r²SCAN gives F on O's site next to a vacancy of Hf in monoclinic HfO2 (space group P21/c) (charge -3, on the O site with 3 Hf at 2.04 to 2.14 Å, atom: F with 2 Hf at 2.06 to 2.16 Å and 2 O at 2.49 to 2.67 Å, part of the defect) a ground-state partial charge on fluorine from Bader analysis of -0.75 e.